## Hf$_2$AlN MAX phase
r2SCAN results
remark: without scattering by electrons; metallic, and in good metals electrons carry most of the heat; the lattice part leaves out scattering by electrons, so may be too high
electronic heat conductivity λ$_e$ at 300 K by the Wiedemann–Franz–Lorenz law: 40.00 W/(m K)
r2SCAN phonon thermal conductivity in the a direction at 300 K from Boltzmann transport theory: 28.08 W/(m K)
b-axis κ$_l$ at T = 300 K obtained by solving the BTE with the r²SCAN functional: 28.08 W/(m K)
lattice contribution to the c-axis thermal conductivity at 300 K from Boltzmann transport theory at the r2SCAN level: 16.22 W/(m K)
κ$_L$ (avg., isotopically pure, 300 K, r2SCAN-BTE): 25.09 W/(m K)
largest principal value of the r2SCAN BTE lattice thermal conductivity tensor at 300 K: 28.08 W/(m K)

## LaSnO [#129]
r2SCAN+rVV10 results
remark: without scattering by electrons; metallic, and in good metals electrons carry most of the heat; the lattice part leaves out scattering by electrons, so may be too high
charge-carrier thermal conductivity LσT at 300 K calculated with r²SCAN: 16.00 W/(m K)
r2SCAN phonon thermal conductivity in the a direction at 300 K from Boltzmann transport theory: 4.20 W/(m K)
b-axis κ$_l$ at T = 300 K obtained by solving the BTE with the r²SCAN functional: 4.20 W/(m K)
lattice contribution to the c-axis thermal conductivity at 300 K from Boltzmann transport theory at the r2SCAN level: 1.00 W/(m K)
κ$_L$ (avg., isotopically pure, 300 K, r2SCAN-BTE): 3.14 W/(m K)
largest principal value of the r2SCAN BTE lattice thermal conductivity tensor at 300 K: 4.20 W/(m K)

## BiIn3Te2 [I4/mmm]
Boltzmann equation in r2SCAN+rVV10 results
remark: without scattering by electrons; metallic, and in good metals electrons carry most of the heat; the lattice part leaves out scattering by electrons, so may be too high
charge-carrier thermal conductivity LσT at 300 K calculated with r²SCAN: 30.00 W/(m K)
ratio of maximum to minimum directional lattice thermal conductivity at 300 K from the Boltzmann transport equation with the r2SCAN functional: 2.55
κ$_{lat}$ along the lowest-conductivity axis (T = 300 K, BTE, r²SCAN): 1.10 W/(m K)
lattice thermal conductivity (κ$_{xx}$ + κ$_{yy}$ + κ$_{zz}$)/3 at 300 K (r2SCAN, BTE): 2.24 W/(m K)

## Y2GaP [Cmcm]
HSE06 results
remark: without scattering by electrons; metallic, and in good metals electrons carry most of the heat; the lattice part leaves out scattering by electrons, so may be too high
charge-carrier thermal conductivity LσT at 300 K calculated with r²SCAN: 19.00 W/(m K)
lattice thermal conductivity along the a axis at 300 K from the Boltzmann transport equation with HSE06: 10.47 W/(m K)
phononic thermal conductivity κ$_{ph}$ parallel to the crystallographic b axis at 300 K from the BTE at the HSE06 level: 4.18 W/(m K)
lattice thermal conductivity along the c axis at 300 K (BTE, HSE06): 12.64 W/(m K)
average isotopically pure lattice thermal conductivity at 300 K (BTE, HSE06): 9.18 W/(m K)
κ$_{ph}$ at 300 K along the most thermally conductive direction, from the BTE at the HSE06 level: 12.64 W/(m K)

## NiPdTe [#62]
r2SCAN results
remark: metallic, and in good metals electrons carry most of the heat
electronic heat conductivity λ$_e$ at 300 K by the Wiedemann–Franz–Lorenz law: 26.00 W/(m K)
Debye-averaged speed of sound: 2.29 km s⁻¹
fastest elastic wave speed in any crystal direction: 4.63 km s⁻¹
slowest speed of sound in any crystal direction: 1.78 km s⁻¹
polycrystalline acoustic impedance: 42.3 MRayl
κ$_{min}$ (Cahill, 300 K): 0.67 W/(m K)

## ZrTe$_4$ [#124]
r2SCAN+rVV10 results
remark: without scattering by electrons; metallic, and in good metals electrons carry most of the heat; the lattice part leaves out scattering by electrons, so may be too high
charge-carrier thermal conductivity LσT at 300 K calculated with r²SCAN: 8.10 W/(m K)
r2SCAN phonon thermal conductivity in the a direction at 300 K from Boltzmann transport theory: 3.83 W/(m K)
b-axis κ$_l$ at T = 300 K obtained by solving the BTE with the r²SCAN functional: 3.83 W/(m K)
lattice contribution to the c-axis thermal conductivity at 300 K from Boltzmann transport theory at the r2SCAN level: 6.26 W/(m K)
κ$_L$ (avg., isotopically pure, 300 K, r2SCAN-BTE): 4.72 W/(m K)
largest principal value of the r2SCAN BTE lattice thermal conductivity tensor at 300 K: 6.26 W/(m K)

## Pd$_2$InSe$_3$ [#164]
r2SCAN results
remark: without scattering by electrons; metallic, and in good metals electrons carry most of the heat; the lattice part leaves out scattering by electrons, so may be too high
electronic heat conductivity λ$_e$ at 300 K by the Wiedemann–Franz–Lorenz law: 12.00 W/(m K)
r2SCAN phonon thermal conductivity in the a direction at 300 K from Boltzmann transport theory: 1.66 W/(m K)
b-axis κ$_l$ at T = 300 K obtained by solving the BTE with the r²SCAN functional: 1.66 W/(m K)
lattice contribution to the c-axis thermal conductivity at 300 K from Boltzmann transport theory at the r2SCAN level: 1.17 W/(m K)
κ$_L$ (avg., isotopically pure, 300 K, r2SCAN-BTE): 1.51 W/(m K)
largest principal value of the r2SCAN BTE lattice thermal conductivity tensor at 300 K: 1.66 W/(m K)

## Mg$_3$GaN [#221]
r2SCAN results
remark: without scattering by electrons; metallic, and in good metals electrons carry most of the heat; the lattice part leaves out scattering by electrons, so may be too high
electronic heat conductivity λ$_e$ at 300 K by the Wiedemann–Franz–Lorenz law: 55.00 W/(m K)
r2SCAN phonon thermal conductivity in the a direction at 300 K from Boltzmann transport theory: 7.93 W/(m K)
b-axis κ$_l$ at T = 300 K obtained by solving the BTE with the r²SCAN functional: 7.93 W/(m K)
lattice contribution to the c-axis thermal conductivity at 300 K from Boltzmann transport theory at the r2SCAN level: 7.93 W/(m K)
κ$_L$ (avg., isotopically pure, 300 K, r2SCAN-BTE): 8.27 W/(m K)
largest principal value of the r2SCAN BTE lattice thermal conductivity tensor at 300 K: 7.93 W/(m K)

## CaGeN [#129]
r2SCAN results
remark: without scattering by electrons; metallic, and in good metals electrons carry most of the heat; the lattice part leaves out scattering by electrons, so may be too high
electronic heat conductivity λ$_e$ at 300 K by the Wiedemann–Franz–Lorenz law: 34.00 W/(m K)
r2SCAN phonon thermal conductivity in the a direction at 300 K from Boltzmann transport theory: 5.96 W/(m K)
b-axis κ$_l$ at T = 300 K obtained by solving the BTE with the r²SCAN functional: 5.96 W/(m K)
lattice contribution to the c-axis thermal conductivity at 300 K from Boltzmann transport theory at the r2SCAN level: 6.86 W/(m K)
κ$_L$ (avg., isotopically pure, 300 K, r2SCAN-BTE): 6.52 W/(m K)
largest principal value of the r2SCAN BTE lattice thermal conductivity tensor at 300 K: 6.86 W/(m K)

## Ge3Te4 [R-3m]
Boltzmann equation in r2SCAN+D4 results
remark: without scattering by electrons; metallic, and in good metals electrons carry most of the heat; the lattice part leaves out scattering by electrons, so may be too high
charge-carrier thermal conductivity LσT at 300 K calculated with r²SCAN: 10.00 W/(m K)
lattice thermal conductivity (κ$_{xx}$ + κ$_{yy}$ + κ$_{zz}$)/3 at 300 K (r2SCAN, BTE): 1.69 W/(m K)
κ$_{lat}$ along the lowest-conductivity axis (T = 300 K, BTE, r²SCAN): 0.49 W/(m K)
lattice thermal conductivity anisotropy κ$_{max}$/κ$_{min}$ at 300 K (dispersion-corrected r2SCAN): 4.68

## SrHfP$_2$ [#166]
Boltzmann equation in r2SCAN results
remark: without scattering by electrons; metallic, and in good metals electrons carry most of the heat; the lattice part leaves out scattering by electrons, so may be too high
κ$_e$ at 300 K (Wiedemann–Franz, PBEsol): 23.00 W/(m K)
ratio of maximum to minimum directional lattice thermal conductivity at 300 K from the Boltzmann transport equation with the r2SCAN functional: 1.41
κ$_{lat}$ along the lowest-conductivity axis (T = 300 K, BTE, r²SCAN): 6.01 W/(m K)
r2SCAN direction-averaged lattice thermal conductivity κ$_L$ at 300 K: 7.6 W/(m K)

## GeAsTe$_3$ [#11]
r2SCAN+rVV10 results
remark: without scattering by electrons; metallic, and in good metals electrons carry most of the heat; the lattice part leaves out scattering by electrons, so may be too high
charge-carrier thermal conductivity LσT at 300 K calculated with r²SCAN: 5.20 W/(m K)
r2SCAN phonon thermal conductivity in the a direction at 300 K from Boltzmann transport theory: 0.45 W/(m K)
b-axis κ$_l$ at T = 300 K obtained by solving the BTE with the r²SCAN functional: 1.10 W/(m K)
lattice contribution to the c-axis thermal conductivity at 300 K from Boltzmann transport theory at the r2SCAN level: 0.66 W/(m K)
κ$_L$ (avg., isotopically pure, 300 K, r2SCAN-BTE): 0.78 W/(m K)
largest principal value of the r2SCAN BTE lattice thermal conductivity tensor at 300 K: 1.10 W/(m K)

## Hf$_2$GaN [#194]
Boltzmann equation in the hybrid HSE06 results
remark: without scattering by electrons; metallic, and in good metals electrons carry most of the heat; the lattice part leaves out scattering by electrons, so may be too high
charge-carrier thermal conductivity LσT at 300 K calculated with r²SCAN: 33.00 W/(m K)
anisotropy factor κ$_{lat}$(max)/κ$_{lat}$(min) at T = 300 K from the BTE with the HSE06 hybrid functional: 1.57
lowest directional lattice thermal conductivity at 300 K from the Boltzmann transport equation with HSE06: 10.44 W/(m K)
average lattice thermal conductivity at 300 K (HSE06): 14.4 W/(m K)

## PdGa2 [Fm-3m]
Boltzmann equation in r2SCAN results
remark: without scattering by electrons; metallic, and in good metals electrons carry most of the heat; the lattice part leaves out scattering by electrons, so may be too high
charge-carrier thermal conductivity LσT at 300 K calculated with r²SCAN: 57.00 W/(m K)
ratio of maximum to minimum directional lattice thermal conductivity at 300 K from the Boltzmann transport equation with the r2SCAN functional: 1.00
κ$_{lat}$ along the lowest-conductivity axis (T = 300 K, BTE, r²SCAN): 1.77 W/(m K)
r2SCAN direction-averaged lattice thermal conductivity κ$_L$ at 300 K: 1.77 W/(m K)

## Y$_2$AgS [#63]
r2SCAN results
remark: without scattering by electrons; metallic, and in good metals electrons carry most of the heat; the lattice part leaves out scattering by electrons, so may be too high
electronic heat conductivity λ$_e$ at 300 K by the Wiedemann–Franz–Lorenz law: 18.00 W/(m K)
r2SCAN phonon thermal conductivity in the a direction at 300 K from Boltzmann transport theory: 5.26 W/(m K)
b-axis κ$_l$ at T = 300 K obtained by solving the BTE with the r²SCAN functional: 1.80 W/(m K)
lattice contribution to the c-axis thermal conductivity at 300 K from Boltzmann transport theory at the r2SCAN level: 6.84 W/(m K)
κ$_L$ (avg., isotopically pure, 300 K, r2SCAN-BTE): 4.65 W/(m K)
largest principal value of the r2SCAN BTE lattice thermal conductivity tensor at 300 K: 6.84 W/(m K)

## Ti4GaAlN2 [P-6m2]
Boltzmann equation in r2SCAN results
remark: without scattering by electrons; metallic, and in good metals electrons carry most of the heat; the lattice part leaves out scattering by electrons, so may be too high
charge-carrier thermal conductivity LσT at 300 K calculated with r²SCAN: 32.00 W/(m K)
ratio of maximum to minimum directional lattice thermal conductivity at 300 K from the Boltzmann transport equation with the r2SCAN functional: 2.47
κ$_{lat}$ along the lowest-conductivity axis (T = 300 K, BTE, r²SCAN): 10.02 W/(m K)
r2SCAN direction-averaged lattice thermal conductivity κ$_L$ at 300 K: 19.82 W/(m K)

## W$_3$Si$_4$ [#139]
r2SCAN results
remark: metallic, and in good metals electrons carry most of the heat
electronic heat conductivity λ$_e$ at 300 K by the Wiedemann–Franz–Lorenz law: 37.00 W/(m K)
Debye-averaged speed of sound: 4.50 km s⁻¹
fastest elastic wave speed in any crystal direction: 6.99 km s⁻¹
slowest speed of sound in any crystal direction: 3.34 km s⁻¹
polycrystalline acoustic impedance: 76.2 MRayl
κ$_{min}$ (Cahill, 300 K): 1.19 W/(m K)

## Hf2InN [P63/mmc]
r2SCAN results
remark: without scattering by electrons; metallic, and in good metals electrons carry most of the heat; the lattice part leaves out scattering by electrons, so may be too high
electronic heat conductivity λ$_e$ at 300 K by the Wiedemann–Franz–Lorenz law: 31.00 W/(m K)
r2SCAN phonon thermal conductivity in the a direction at 300 K from Boltzmann transport theory: 21.57 W/(m K)
b-axis κ$_l$ at T = 300 K obtained by solving the BTE with the r²SCAN functional: 21.57 W/(m K)
lattice contribution to the c-axis thermal conductivity at 300 K from Boltzmann transport theory at the r2SCAN level: 11.31 W/(m K)
κ$_L$ (avg., isotopically pure, 300 K, r2SCAN-BTE): 19.20 W/(m K)
largest principal value of the r2SCAN BTE lattice thermal conductivity tensor at 300 K: 21.57 W/(m K)

## Sc$_2$SiTe [#166]
Boltzmann equation in r2SCAN results
remark: without scattering by electrons; metallic, and in good metals electrons carry most of the heat; the lattice part leaves out scattering by electrons, so may be too high
charge-carrier thermal conductivity LσT at 300 K calculated with r²SCAN: 34.00 W/(m K)
ratio of maximum to minimum directional lattice thermal conductivity at 300 K from the Boltzmann transport equation with the r2SCAN functional: 1.03
κ$_{lat}$ along the lowest-conductivity axis (T = 300 K, BTE, r²SCAN): 8.75 W/(m K)
r2SCAN direction-averaged lattice thermal conductivity κ$_L$ at 300 K: 8.9 W/(m K)

## TiMoN$_2$ [#59]
r2SCAN results
remark: without scattering by electrons; metallic, and in good metals electrons carry most of the heat; the lattice part leaves out scattering by electrons, so may be too high
electronic heat conductivity λ$_e$ at 300 K by the Wiedemann–Franz–Lorenz law: 28.00 W/(m K)
r2SCAN phonon thermal conductivity in the a direction at 300 K from Boltzmann transport theory: 65.85 W/(m K)
b-axis κ$_l$ at T = 300 K obtained by solving the BTE with the r²SCAN functional: 54.21 W/(m K)
lattice contribution to the c-axis thermal conductivity at 300 K from Boltzmann transport theory at the r2SCAN level: 42.64 W/(m K)
κ$_L$ (avg., isotopically pure, 300 K, r2SCAN-BTE): 65.73 W/(m K)
largest principal value of the r2SCAN BTE lattice thermal conductivity tensor at 300 K: 65.85 W/(m K)